Calculated properties

| Crystal | Symmetry | Method | G-modulus [GPa] | E-modulus [GPa] |
|---|---|---|---|---|
| tetragonal MnNH | P4/nmm | r²SCAN+rVV10 | 27 | 67 |
| cubic Ru$_{8}$Si$_{7}$As | Pm$\bar{3}$m | r2SCAN | 131 | 340 |
| monoclinic Co$_{5}$Ni$_{2}$ intermetallic | C2/m | r2SCAN | 95 | 250 |
| rhombohedral niobium chromium carbide (NbCr$_{4}$C$_{3}$) | R$\bar{3}$m | r2SCAN | 77 | 198 |